Simulation summary

the aqueous cleavage of the B-N bond of B(NH2)(OH)-NHB(NH2)2 (a cluster model of boron nitride) by F⁻ (associative pathway, 3 additional explicit waters, etchant concentration 1 mol/L) was studied in DLPNO-CCSD(T)/CBS//B3LYP-D4 plus ωB97M-V/SMD solvation (remark: this method missed its lab check), where its ΔG‡ at 25 °C (maximum rise in G from the reactants or any prior minimum) equals 100.6 kJ/mol and its base-10 logarithm of the per-bond Eyring rate in s⁻¹ at 25 °C and an etchant concentration of 1 mol L⁻¹ equals -4.8. Within ωB97M-V/SMD//B3LYP-D4, the SiHF$_{2}$-H + HO$_{2}$⁻ reaction (Si–H oxidation in water) (stepwise oxidation mechanism, 3 additional explicit waters, etchant concentration 1 mol/L) (remark: this method missed its lab check; probably too high, as this functional overestimates saddles with a long O-O bond) is found to have a ΔG‡ at 25 °C (maximum rise in G from the reactants or any prior minimum) of 82.2 kJ/mol, a base-10 logarithm of the per-bond Eyring rate in s⁻¹ at 25 °C and an etchant concentration of 1 mol L⁻¹ of -1.6 and a log_10 of the second-order transition-state theory rate constant per bond in M⁻¹ s⁻¹ (25 °C, dilute limit) of 8.1. the reaction in which HO$_{2}$⁻ in water oxidizes the silicon–silicon bond of the Si model cluster Si(SiH$_{3}$)$_{2}$(OH)-SiH$_{3}$ (stepwise oxidation mechanism, 2 additional explicit waters, etchant concentration 1 mol/L) was studied in PBE0-D3(BJ)/SMD//B3LYP-D4 (remark: this method missed its lab check), where its ΔG‡ at 25 °C (maximum rise in G from the reactants or any prior minimum) equals 33.4 kJ/mol and its base-10 logarithm of the per-bond Eyring rate in s⁻¹ at 25 °C and an etchant concentration of 1 mol L⁻¹ equals 6.9. Within ωB97M-V/SMD//B3LYP-D4, Ge–O bond cleavage in Ge(OH)$_{2}$F-OGe(OH)$_{3}$ (a cluster model of GeO$_{2}$) by HF in aqueous solution (associative pathway, 3 additional explicit waters, etchant concentration 1 mol/L) (remark: this method missed its lab check) is found to have a ΔG‡ at 25 °C (maximum rise in G from the reactants or any prior minimum) of 20.6 kJ/mol and a base-10 logarithm of the per-bond Eyring rate in s⁻¹ at 25 °C and an etchant concentration of 1 mol L⁻¹ of 9.2. Within ωB97M-V/SMD//B3LYP-D4, the aqueous oxidation of the Si-Si bond of SiH2-SiH2 in the ring SiH2(SiH2)3 (a cluster model of amorphous silicon) by peracetic acid (stepwise oxidation mechanism, 3 additional explicit waters, etchant concentration 1 mol/L) (remark: this method missed its lab check) is found to have a ΔG‡ at 25 °C (maximum rise in G from the reactants or any prior minimum) of 93.6 kJ/mol, a base-10 logarithm of the per-bond Eyring rate in s⁻¹ at 25 °C and an etchant concentration of 1 mol L⁻¹ of -3.6 and a log_10 of the second-order transition-state theory rate constant per bond in M⁻¹ s⁻¹ (25 °C, dilute limit) of -3.6. Within PBE0-D3(BJ)/SMD//B3LYP-D4, the aqueous oxidation of the Ge-Ge bond of GeH2(GeH3)-GeH3 (a cluster model of germanium) by H2O2 with NH3 (one-step oxidation by 1 molar preassociated etchant with 3 added explicit waters) (remark: this method missed its lab check; ωB97M-V's barriers for Ge and SiGe are far above those from measured etch rates) is found to have a ΔG‡ at 25 °C (maximum rise in G from the reactants or any prior minimum) of 133.4 kJ/mol and a log10 of the per-bond transition state theory rate in s⁻¹ at 25 °C with 1 M preformed etchant complex of -10.6. Within PBE0-D3(BJ)/SMD//B3LYP-D4, the aqueous cleavage of the Si-O bond of Si(CH3)(OH)2-OH (a cluster model of a low-k organosilicate) by HF (3 further explicit waters, etchant at 1 mol/L, associative path) (remark: this method missed its lab check) is found to have a ΔG‡ at 25 °C (maximum rise in G from the reactants or any prior minimum) of 74.7 kJ/mol and a base-10 logarithm of the per-bond Eyring rate in s⁻¹ at 25 °C and an etchant concentration of 1 mol L⁻¹ of -0.3. Within LC-ωPBE-D3(BJ)/SMD//B3LYP-D4, the aqueous cleavage of the Hf-O bond of Hf(OH)3-OTi(OH)3 (a cluster model of doped or mixed HfO2) by H2O2 (keeping its O-O bond) (3 further explicit waters, etchant at 1 mol/L, a path on which the metal first binds the new group) (remark: this method missed its lab check; the metal has fewer neighbors than in many solids, so may react far more easily than its film; the metal may hold too few waters; ωB97M-V's barriers on metals are below measured ones; forms with a further bridge, which can be much lower, were left out) is found to have a Gibbs free energy barrier at 25 °C (largest rise from the reactants or any preceding minimum, including off-path minima) of 69.1 kJ/mol and a base-10 logarithm of the per-bond Eyring rate in s⁻¹ at 25 °C and an etchant concentration of 1 mol L⁻¹ of 0.7.